Computed values

Task: estimate the r2SCAN+U result for Li2InVF6 [P1].
Answer: V NQCC (absolute value) 12.0 MHz and highest zero-field quadrupole resonance frequency of the V nuclei 2.56 MHz

Q: What does r2SCAN+rVV10 give for Cl11 N1 Re2 S2 [C2/c]?
A: The N NQCC (absolute value) is 3.81 MHz, the highest zero-field quadrupole resonance frequency of the N nuclei is 2.90 MHz, the S-site V_zz is 20.1 ×10²¹ V/m², the quadrupole asymmetry parameter for sulfur is 0.85, the S NQCC (absolute value) is 33.7 MHz and the highest zero-field quadrupole resonance frequency of the S nuclei is 18.8 MHz.

Task: estimate the r2SCAN result for B2 Cs1 Nb1 O6 [Pmn21].
Answer: Nb NQCC (absolute value) 9.98 MHz, highest zero-field quadrupole resonance frequency of the Nb nuclei 1.56 MHz, B-site V_zz 2.52 ×10²¹ V/m², quadrupole asymmetry parameter for boron 0.24, B NQCC (absolute value) 2.48 MHz and highest zero-field quadrupole resonance frequency of the B nuclei 1.25 MHz

Q: What does r2SCAN give for Pd1 Zn1 Zr1 [Immm]?
A: The Pd NQCC (absolute value) is 151 MHz, the highest zero-field quadrupole resonance frequency of the Pd nuclei is 44.9 MHz, the Zn-site V_zz is 5.57 ×10²¹ V/m², the quadrupole asymmetry parameter for zinc is 0.26, the Zn NQCC (absolute value) is 16.4 MHz and the highest zero-field quadrupole resonance frequency of the Zn nuclei is 4.87 MHz.

Task: estimate the r2SCAN result for Au1 La1 N1 [P4/nmm].
Answer: N NQCC (absolute value) 2.56 MHz and highest zero-field quadrupole resonance frequency of the N nuclei 1.92 MHz

Task: estimate the r2SCAN result for In8 Pd1 Sc2 [P4/mmm].
Answer: Pd NQCC (absolute value) 10.9 MHz and highest zero-field quadrupole resonance frequency of the Pd nuclei 3.26 MHz

Q: What does r2SCAN give for CaNiIn5 [P4/mmm]?
A: The Ni NQCC (absolute value) is 3.26 MHz and the highest zero-field quadrupole resonance frequency of the Ni nuclei is 1.63 MHz.

Q: What does r2SCAN give for Rb2K3NaF6 [C2/m]?
A: The Na NQCC (absolute value) is 1.35 MHz and the highest zero-field quadrupole resonance frequency of the Na nuclei is 0.704 MHz.

Task: estimate the r2SCAN result for BaSrSi2 [Amm2].
Answer: Sr NQCC (absolute value) 20.5 MHz and highest zero-field quadrupole resonance frequency of the Sr nuclei 3.31 MHz

Q: What does r2SCAN give for H4 K2 O6 Os1 [I4/mmm]?
A: The H NQCC (absolute value) is 0.315 MHz and the highest zero-field quadrupole resonance frequency of the H nuclei is 0.238 MHz.

Task: estimate the r2SCAN result for Cr1 Ge6 V2 [C222].
Answer: Cr NQCC (absolute value) 1.89 MHz and highest zero-field quadrupole resonance frequency of the Cr nuclei 1.05 MHz

Q: What does r2SCAN give for Cr2 Mo1 Pt9 [P4/mmm]?
A: The Cr NQCC (absolute value) is 2.29 MHz and the highest zero-field quadrupole resonance frequency of the Cr nuclei is 1.15 MHz.

Q: What does r2SCAN give for Mn1 Ni14 Sb1 [P4/mmm]?
A: The Sb NQCC (absolute value) is 30.0 MHz and the highest zero-field quadrupole resonance frequency of the Sb nuclei is 9.00 MHz.

Q: What does r2SCAN+rVV10 give for Ge2 Hg3 K2 Se8 [Aea2]?
A: The Ge NQCC (absolute value) is 14.7 MHz and the highest zero-field quadrupole resonance frequency of the Ge nuclei is 2.26 MHz.

Task: estimate the r2SCAN result for Au6 In2 La1 [Immm].
Answer: In NQCC (absolute value) 195 MHz and highest zero-field quadrupole resonance frequency of the In nuclei 30.7 MHz

Task: estimate the r2SCAN result for In1 Nb1 O4 [Cmcm].
Answer: Nb NQCC (absolute value) 31.9 MHz and highest zero-field quadrupole resonance frequency of the Nb nuclei 5.15 MHz

Q: What does r2SCAN give for Ca2 K2 O6 W1 [C2/m]?
A: The Ca NQCC (absolute value) is 3.10 MHz, the highest zero-field quadrupole resonance frequency of the Ca nuclei is 0.665 MHz, the W-site V_zz is 8.40 ×10²¹ V/m² and the quadrupole asymmetry parameter for tungsten is 0.01.

Q: What does r2SCAN+U+rVV10 give for GdCrBr6 [C2]?
A: The Cr NQCC (absolute value) is 2.23 MHz and the highest zero-field quadrupole resonance frequency of the Cr nuclei is 1.15 MHz.

Task: estimate the r2SCAN result for CaPd2Sn [Pmmn].
Answer: Pd NQCC (absolute value) 134 MHz, highest zero-field quadrupole resonance frequency of the Pd nuclei 40.0 MHz, Sn-site V_zz 11.8 ×10²¹ V/m² and quadrupole asymmetry parameter for tin 0.53

Task: estimate the r2SCAN result for NiZr2Se4 [C2/m].
Answer: Zr NQCC (absolute value) 13.2 MHz and highest zero-field quadrupole resonance frequency of the Zr nuclei 3.90 MHz

Task: estimate the r2SCAN+rVV10 result for Ni1 S4 Ta2 [P-3m1].
Answer: Ta NQCC (absolute value) 269 MHz and highest zero-field quadrupole resonance frequency of the Ta nuclei 55.9 MHz

Task: estimate the r2SCAN result for Ru2TaIn [P4/mmm].
Answer: Ta NQCC (absolute value) 787 MHz, highest zero-field quadrupole resonance frequency of the Ta nuclei 169 MHz, In-site V_zz -3.87 ×10²¹ V/m², quadrupole asymmetry parameter for indium 0.00, In NQCC (absolute value) 72.3 MHz and highest zero-field quadrupole resonance frequency of the In nuclei 12.0 MHz

Task: estimate the r2SCAN+rVV10 result for C20H22N2O10S2Zn [C2/m].
Answer: Zn NQCC (absolute value) 17.0 MHz, highest zero-field quadrupole resonance frequency of the Zn nuclei 5.09 MHz, S-site V_zz -1.24 ×10²¹ V/m², quadrupole asymmetry parameter for sulfur 0.53, S NQCC (absolute value) 2.08 MHz and highest zero-field quadrupole resonance frequency of the S nuclei 1.09 MHz

Task: estimate the r2SCAN result for Ir1 Mg1 Ni2 [Cmmm].
Answer: Ni NQCC (absolute value) 8.70 MHz and highest zero-field quadrupole resonance frequency of the Ni nuclei 4.35 MHz

Task: estimate the r2SCAN+rVV10 result for Bi1 Eu2 Na3 Sb2 Sr1 [Amm2].
Answer: Eu NQCC (absolute value) 234 MHz, highest zero-field quadrupole resonance frequency of the Eu nuclei 70.2 MHz, Bi-site V_zz -22.0 ×10²¹ V/m², quadrupole asymmetry parameter for bismuth 0.14, Bi NQCC (absolute value) 225 MHz and highest zero-field quadrupole resonance frequency of the Bi nuclei 37.4 MHz

Task: estimate the r2SCAN result for ScPd2In4 [P4/mmm].
Answer: In NQCC (absolute value) 220 MHz and highest zero-field quadrupole resonance frequency of the In nuclei 36.0 MHz

Q: What does r2SCAN+rVV10 give for As1 At1 Ba2 [R-3m]?
A: The As NQCC (absolute value) is 21.5 MHz, the highest zero-field quadrupole resonance frequency of the As nuclei is 10.7 MHz, the At-site V_zz is 3.10 ×10²¹ V/m² and the quadrupole asymmetry parameter for astatine is 0.00.

Q: What does r2SCAN give for Ga1 Nb2 V3 [P63/mmc]?
A: The V NQCC (absolute value) is 3.54 MHz, the highest zero-field quadrupole resonance frequency of the V nuclei is 0.758 MHz, the Ga-site V_zz is -2.55 ×10²¹ V/m², the quadrupole asymmetry parameter for gallium is 0.00, the Ga NQCC (absolute value) is 10.5 MHz and the highest zero-field quadrupole resonance frequency of the Ga nuclei is 5.27 MHz.

Task: estimate the r2SCAN result for Cu4 Ga1 Ge1 [Imma].
Answer: Ge NQCC (absolute value) 51.4 MHz and highest zero-field quadrupole resonance frequency of the Ge nuclei 8.08 MHz

Q: What does r2SCAN give for RbAlTi2O6 [C2/c]?
A: The Al NQCC (absolute value) is 3.07 MHz, the highest zero-field quadrupole resonance frequency of the Al nuclei is 0.897 MHz, the Ti-site V_zz is 2.66 ×10²¹ V/m², the quadrupole asymmetry parameter for titanium is 0.83, the Ti NQCC (absolute value) is 15.9 MHz and the highest zero-field quadrupole resonance frequency of the Ti nuclei is 3.16 MHz.

Q: What does r2SCAN give for BaCaSn [P4/nmm]?
A: The Ca NQCC (absolute value) is 0.561 MHz, the highest zero-field quadrupole resonance frequency of the Ca nuclei is 0.120 MHz, the Sn-site V_zz is 3.07 ×10²¹ V/m² and the quadrupole asymmetry parameter for tin is 0.00.

Q: What does r2SCAN give for Ti3BiN [Cmcm]?
A: The N NQCC (absolute value) is 0.641 MHz and the highest zero-field quadrupole resonance frequency of the N nuclei is 0.496 MHz.